Formula	Space group	Case	Method	Result
CdMn3Ti2O8	Imm2	-	r2SCAN+U	shear modulus 48 GPa; Young's modulus (Y) 130 GPa
Mg2BeB2C3	Amm2	(120) surface	r2SCAN+rVV10	γ_surf 1.14 J m-2